Calculated properties

Formula & Symmetry & Method & Calculated E_gap [eV] \\
\hline
Ni5SnAs2 & Immm, orthorhombic & r2SCAN+rVV10 & 0.00 \\
ThRu2Al10 & Cmcm, orthorhombic & DFT (r2SCAN) & 0.00 \\